## Rh2PtIn (space group I4/mmm), (100) surface, 6.0 Å film
DFT (PBEsol) results
surface energy γ: 1.89 J/m^2

## FeCo6Ni2 (space group #71), (010) face, 11.0 Å thick layer
DFT (r2SCAN) results
surface energy γ: 2.57 J/m^2